DFT results

bare amorphous InGaZnO4, surface Ga atom (bonded to 4 O, and to N of the adsorbate; 2.0 Å below the adsorbate-free surface's top heavy atom) beside intact adsorbed Hf(NMe2)4, coverage 0.86 per nm² / HSE06 ΔSCF on r2SCAN+rVV10 geometries (remark: its lab check passed, but had no case like this; one small patch, and a learned potential made the glass; partly dissociated, with a bond stretched by over 18%) / core-level Ga 2p3/2 binding-energy shift (relative to the substrate's own line) 0.07 eV